DFT results

tetragonal RuPt in P4/mmm by AM05 (remark: doubtful: it includes the strain energy of another functional's geometry) -> ΔE$_{mix}$ vs. Fm-3m Pt and Fm-3m Ru 11.85 meV/atom